Task: estimate the PBE result for ZnAl (No. 8) (+1% isotropic strain within the (001) plane).
Answer: lattice constant a 9.471 Å, lattice constant b 2.861 Å, lattice constant c 7.938 Å, density 4.790 g/cm³, mean distance to the nearest neighbour 2.775 Å and shortest distance from Zn to its first shell of neighbours 2.768 Å

Q: What does PBE give for Mn<sub>3</sub>CoNi<sub>4</sub> (No. 65)?
A: The lattice constant a is 5.296 Å, the lattice constant b is 13.55 Å, the lattice constant c is 2.661 Å, the density is 7.973 g/cm³, the mean distance to the nearest neighbour is 2.509 Å and the shortest distance from Co to its first shell of neighbours is 2.494 Å.